DFT results

With transition-state theory on r2SCAN+rVV10 (no better than guessing on published processes), we obtain for the initial uptake of HfCl4 after the inhibitor 1,2,4-triazole (100 Pa; a layer with a one-molecule gap in each cell wherever it stays) on bare W(110) versus amorphous Si₃N₄ with 4.3 NH₂ and 4.3 NH per nm² (at 10 Pa precursor) (remark: this method missed its lab check on sticking probabilities; first steps on ideal surfaces, not a film's selectivity; one patch of a glass that a learned potential made; the slab has a lower form; this approach missed its lab check on selectivity; uptake on Si3N4 may be too high; uptake on W(110) may be too high) an orders of magnitude by which uptake on W(110) is faster than on Si₃N₄ at 150 °C of 0.0, an orders of magnitude by which uptake on W(110) is faster than on Si₃N₄ at 250 °C of 0.0 and an orders of magnitude by which uptake on W(110) is faster than on Si₃N₄ at 350 °C of 0.0.